Simulation summary

unsupported (001) nanosheet comprising 6 cationic layers of orthorhombic Pca21-HfO₂, c as the polar axis, each termination takes up 2 HCl per cell of area 26 Å², terminations named for their as-cleaved polarity by r²SCAN+rVV10 (remark: not checked against measurements; the film left that phase as it relaxed, and what it became depends on the search) => excess stress per surface in the direction of the 5.01 Å cell edge (positive values tensile) -11.91 N/m, half the slab's total excess 2D stress perpendicular to the 5.01 Å lattice vector (tensile positive) -2.74 N/m, excess shear stress per face along the 5.01 Å cell edge (absolute value) 0.02 N/m